DFT results

- α-cristobalite SiO2(101) with 4.9 single silanols per nm², reaction O-Ta(NMe2)4* → O-TaH(NMe2)3* + MeN=CH2 (β-hydride elimination; following O-H* + Ta(NMe2)5 → O-Ta(NMe2)4* + HNMe2; the grafted Ta is bonded to one O of the surface), 1.63 nm² cell: r2SCAN+rVV10 E_HOMO − E_vac of the slab before the reaction step -5.08 eV, E_LUMO of the slab vs. vacuum (before the step) -1.26 eV, position of the slab's highest filled level on the vacuum scale following the reaction and release of any volatile product -5.23 eV, vacuum-referenced LUMO level of the slab after the step and desorption of any gaseous product -1.33 eV
- Ge(110):H (1 H per top Ge), etch step (*Ge)(*GeH)2GeH + NF2(g) → (*Ge)(*GeH)2Ge• + NHF2(g) (NF2• taking H), 1.36 nm² cell: r2SCAN+rVV10 (remark: its k-points omit Γ, so the gap may be too wide) E_HOMO − E_vac of the slab before reaction -4.97 eV, energy of the lowest unoccupied state of the initial slab, referenced to vacuum -2.84 eV, highest occupied orbital energy ε_HOMO of the slab relative to E_vac (post-step, any volatile product removed) -4.87 eV